First-principles data

At the transition-state theory on RPBE//r2SCAN+rVV10 level, the reaction O-P(NMe2)2* + H2O → O-P(NMe2)(OH)* + HNMe2 (co-reactant's ligand exchange; following O-H* + P(NMe2)3 → O-P(NMe2)2* + HNMe2; the grafted P is bonded to one O of the surface) on low-cristobalite SiO₂(101) carrying 4.9 single (Q³) SiOH groups per 100 Å² (A_cell = 1.63 nm²) (remark: r2SCAN+rVV10 missed its lab check on barriers; a higher saddle may lie on the way; a lower path may exist) shows a lg(k/s⁻¹) for passage over the barrier from the adsorbed state at 300 °C of 1.4 and a lg(k/s⁻¹) for passage over the barrier from the adsorbed state at 400 °C of 3.2.
According to optB88-vdW//rev-vdW-DF2, the reaction Co(iPr-amd)2(g) + 2 Al(CH3)3(g) → Co(s) + 2 Al(iPr-amd)(CH3)2(g) + 1/2 CH3CH2CH3(g) + 1/2 CH4(g) (iPr-amd: N,N'-diisopropylacetamidinate) (remark: this method missed its lab check, putting depositions too far uphill) has a reaction energy (electronic) of -5.15 eV, a thermodynamic driving force as ΔG of reaction at 200 °C, each gas at 1 bar of -4.78 eV, a thermodynamic driving force as ΔG of reaction at 300 °C, each gas at 1 bar of -4.72 eV and a thermodynamic driving force as ΔG of reaction at 400 °C, each gas at 1 bar of -4.66 eV.
According to RPBE on rescaled r2SCAN geometries, helium trapped by the aluminum vacancy in OsAl (Pm-3m, No. 221) (He–vacancy complex with 7 Al and 7 Os neighbours plus one Os-on-Al antisite, vacancy formation included, μ_He = He gas, μ_Al = pure Al) (remark: not checked against measurements) has an energy of solution ΔE_sol (ZPE not included) of 4.64 eV and a solution energy E_sol with r²SCAN ZPE of 4.73 eV.
At the DFT (PBEsol) level, monoclinic (P21/c) Hf₀.₅Zr₀.₅O₂ with Sc on 6.25% of cation sites and H on 3.12% of anion sites (no applied stress, one SQS realization with cell contents Hf₁₅Zr₁₅Sc₂O₆₂H₂) (remark: not checked against measurements) shows a ΔE relative to the polar Pca2_1 phase of -60.1 meV per formula unit.